PET-OMat-S (machine-learned potential) gives a neutral Sc vacancy (site 3 of 3) in Sc2AlN3 in P2/m (24-atom cell, from the pure elements) a formation energy E_f of 9.45 eV.
PBE+D3 gives a neutral sulfur-site vacancy (VS) in a sheet of tin(IV) sulfide (in the tin-rich limit, using a cell of 36 atoms) (remark: doubtful: it includes the strain energy of another functional's geometry) a formation energy E_f of 1.17 eV.